Computed values

Task: estimate the r2SCAN+rVV10 shifted to the HSE06 gap result for CuScTe2 [R3m].
Answer: long-wavelength index of refraction 3.32, electronic part of the relative permittivity (εel) 11.0, refractive index n (λ = 589 nm) 4.17, long-wavelength birefringence 0.066, birefringence Δn at 589 nm 0.612 and direct absorption onset at α = 1 μm⁻¹ 1.51 eV

Task: estimate the r2SCAN+U shifted to the HSE06 gap result for NaNi(SO4)F [C2/c].
Answer: long-wavelength index of refraction 1.61, electronic part of the relative permittivity (εel) 2.60, refractive index n (λ = 589 nm) 1.63, long-wavelength birefringence 0.020, birefringence Δn at 589 nm 0.022 and constringence 67

Task: estimate the r2SCAN shifted to the HSE06 gap + spin-orbit coupling result for ZnBeTe2 [Pna2_1].
Answer: long-wavelength index of refraction 2.66, electronic part of the relative permittivity (εel) 7.10, refractive index n (λ = 589 nm) 2.86, long-wavelength birefringence 0.039, birefringence Δn at 589 nm 0.053 and direct absorption onset at α = 1 μm⁻¹ 3.18 eV

Q: What does r2SCAN shifted to the HSE06 gap give for Cs2SnAs2O6 [P-3m1]?
A: The long-wavelength index of refraction is 1.85, the electronic part of the relative permittivity (εel) is 3.41, the refractive index n (λ = 589 nm) is 1.88, the long-wavelength birefringence is 0.053, the birefringence Δn at 589 nm is 0.059 and the constringence is 34.

Task: estimate the r2SCAN+U shifted to the HSE06 gap result for Ce2SF4 [R-3m].
Answer: long-wavelength index of refraction 1.87, electronic part of the relative permittivity (εel) 3.49, refractive index n (λ = 589 nm) 1.90, long-wavelength birefringence 0.008, birefringence Δn at 589 nm 0.008 and constringence 41

Q: What does r2SCAN+rVV10 shifted to the HSE06 gap give for RbBaAsS4 [P2_1/m]?
A: The long-wavelength index of refraction is 2.08, the electronic part of the relative permittivity (εel) is 4.34, the refractive index n (λ = 589 nm) is 2.17, the long-wavelength birefringence is 0.050, the birefringence Δn at 589 nm is 0.067 and the constringence is 17.

Task: estimate the r2SCAN shifted to the HSE06 gap result for PaCu5 [F-43m].
Answer: long-wavelength index of refraction 5.95, electronic part of the relative permittivity (εel) 35.4, refractive index n (λ = 589 nm) 4.23, direct absorption onset at α = 1 μm⁻¹ 0.82 eV, computed absorption onset relative to the band gap 0.46 eV and direct absorption onset at α = 10 μm⁻¹ 0.99 eV

Q: What does r2SCAN+U shifted to the HSE06 gap give for BaCo(PO4)2 [R-3]?
A: The long-wavelength index of refraction is 2.13, the electronic part of the relative permittivity (εel) is 4.52, the refractive index n (λ = 589 nm) is 2.38, the long-wavelength birefringence is 0.020, the birefringence Δn at 589 nm is 0.047 and the direct absorption onset at α = 1 μm⁻¹ is 2.59 eV.

Q: What does r2SCAN shifted to the HSE06 gap give for BiCdO3 [R3]?
A: The long-wavelength index of refraction is 2.37, the electronic part of the relative permittivity (εel) is 5.63, the refractive index n (λ = 589 nm) is 2.76, the long-wavelength birefringence is 0.153, the birefringence Δn at 589 nm is 0.347 and the direct absorption onset at α = 1 μm⁻¹ is 2.37 eV.

Task: estimate the r2SCAN shifted to the HSE06 gap + spin-orbit coupling result for AcUN3 [Pm-3m].
Answer: long-wavelength index of refraction 3.04, electronic part of the relative permittivity (εel) 9.27, refractive index n (λ = 589 nm) 3.69, direct absorption onset at α = 1 μm⁻¹ 1.94 eV, computed absorption onset relative to the band gap 0.54 eV and direct absorption onset at α = 10 μm⁻¹ 2.25 eV

Q: What does r2SCAN+rVV10 shifted to the HSE06 gap give for K4La3PuS8 [R-3m]?
A: The long-wavelength index of refraction is 2.06, the electronic part of the relative permittivity (εel) is 4.26, the refractive index n (λ = 589 nm) is 2.14, the long-wavelength birefringence is 0.126, the birefringence Δn at 589 nm is 0.153 and the direct absorption onset at α = 1 μm⁻¹ is 2.92 eV.

Q: What does r2SCAN+rVV10 shifted to the HSE06 gap give for C15H10Cl2N4O2 [P-1]?
A: The long-wavelength index of refraction is 1.82, the electronic part of the relative permittivity (εel) is 3.30, the refractive index n (λ = 589 nm) is 1.88, the long-wavelength birefringence is 0.313, the birefringence Δn at 589 nm is 0.353 and the constringence is 18.

Q: What does r2SCAN+rVV10 shifted to the HSE06 gap give for C24H28Co2 [P-1]?
A: The long-wavelength index of refraction is 1.88, the electronic part of the relative permittivity (εel) is 3.52, the refractive index n (λ = 589 nm) is 1.99, the long-wavelength birefringence is 0.367, the birefringence Δn at 589 nm is 0.569 and the direct absorption onset at α = 1 μm⁻¹ is 2.65 eV.

Task: estimate the r2SCAN+rVV10 shifted to the HSE06 gap result for C12H20N14Ni [P-1].
Answer: long-wavelength index of refraction 1.81, electronic part of the relative permittivity (εel) 3.27, refractive index n (λ = 589 nm) 1.85, long-wavelength birefringence 0.418, birefringence Δn at 589 nm 0.470 and constringence 22

Q: What does r2SCAN shifted to the HSE06 gap + spin-orbit coupling give for Cs3TlMg2Br8 [P-3m1]?
A: The long-wavelength index of refraction is 1.73, the electronic part of the relative permittivity (εel) is 3.01, the refractive index n (λ = 589 nm) is 1.77, the long-wavelength birefringence is 0.051, the birefringence Δn at 589 nm is 0.056 and the constringence is 26.

Q: What does r2SCAN shifted to the HSE06 gap give for SrCa2O3 [P-3m1]?
A: The long-wavelength index of refraction is 1.82, the electronic part of the relative permittivity (εel) is 3.33, the refractive index n (λ = 589 nm) is 1.85, the long-wavelength birefringence is 0.000, the birefringence Δn at 589 nm is 0.001 and the constringence is 40.